First-principles data

mBEEF run on hafnium silver silicide (HfAgSi) (space group P-6m2) finished: ΔE_f = -0.21 eV/atom
HSE06 run on ZnScAsSe (space group R3m) finished: ΔE_f = -0.96 eV/atom
LDA run on iridium nickel silicide (IrNiSi4) (space group R-3m) finished: ΔE_f = -0.50 eV/atom
rev-vdW-DF2 run on tungsten titanium carbide (WTi3C4) (space group I4/mmm) (remark: doubtful: it includes the strain energy of another functional's geometry) finished: ΔE_f = -0.83 eV/atom
HSE06 run on BaPt2Au4 intermetallic (space group I4/mmm) finished: ΔE_f = -0.35 eV/atom
PBEsol run on gallium aluminum arsenide (Ga2AlAs3) (space group Cmc21) finished: ΔE_f = -0.35 eV/atom
PBEsol run on SnSi5 (space group I-4m2) finished: ΔE_f = 0.09 eV/atom
HSE06 run on ruthenium cobalt nickel silicide (RuCoNi2Si8) (space group P4/mmm) finished: ΔE_f = -0.40 eV/atom
SevenNet-0 (machine-learned potential) run on Mg2La2Ag2Si3Ge (space group C2) finished: ΔE_f = -0.55 eV/atom
AM05 run on Cs2AuBi intermetallic (space group Cmcm) finished: ΔE_f = -0.39 eV/atom
PBEsol run on GaInNAs (space group Pmn21) finished: ΔE_f = -0.14 eV/atom
PBEsol run on BaAgSn intermetallic (space group Imm2) finished: ΔE_f = -0.56 eV/atom